HISS run on one Cl atom replacing one O atom in a-InGaZnO4 at a reduced density of 4.75 g/cm³, at an O site originally bonded to Ga at 1.82 Å, In at 2.06 Å, In at 2.11 Å (remark: a learned potential made the glass; not checked against measurements; one site in one model; the ion has left its site, so it's more like an interstitial near a neutral vacancy; a lower form of another sort isn't counted) finished: transition level (+1/-1) below Ec = 0.24 eV
DD-PBE0 run on interstitial O in amorphous In-Ga-Zn oxide (In:Ga:Zn = 5:1:3), at a site where it rests at charge 0 as a peroxide ion, with O bonded to Zn at 2.02 Å, Zn at 2.03 Å, In at 2.40 Å, and O bonded to In at 2.13 Å, In at 2.14 Å (remark: a learned potential made the glass; not checked against measurements, and a related check on crystals missed; a single hole may be bound too weakly; one site in one model; includes a lasting rearrangement of the glass) finished: acceptor level (0/-1) below Ec = 0.63 eV, double acceptor level (-1/-2) below Ec = 1.47 eV, acceptor level (0/-1) above Ev = 2.17 eV, double acceptor level (-1/-2) above Ev = 1.32 eV
HSE06 (relaxed in HSE06) run on interstitial O in amorphous In-Zn-O with an In/Zn atomic ratio of 5/1, at a site where it rests at charge 0 as a peroxide ion, with O bonded to In at 2.13 Å, In at 2.21 Å, and O bonded to In at 2.14 Å, In at 2.33 Å, In at 2.63 Å (remark: a learned potential made the glass; not checked against measurements, and a related check on crystals missed; one site in one model) finished: acceptor level (0/-1) below Ec = -0.12 eV, double acceptor level (-1/-2) below Ec = 0.92 eV, transition level (0/-2) above Ev = 1.44 eV, acceptor level (0/-1) above Ev = 1.95 eV, double acceptor level (-1/-2) above Ev = 0.92 eV
r²SCAN run on N on O's site in amorphous In-Ga-Zn oxide (In:Ga:Zn = 4:1:1), at an O site originally bonded to Ga at 1.98 Å, In at 2.11 Å, In at 2.23 Å, In at 2.43 Å (remark: a learned potential made the glass; not checked against measurements, and a related check on crystals missed; a single hole may be bound too weakly; one site in one model) finished: donor level (+1/0) below Ec = 0.51 eV, acceptor level (0/-1) below Ec = 0.48 eV, donor level (+1/0) above Ev = 0.83 eV, acceptor level (0/-1) above Ev = 0.85 eV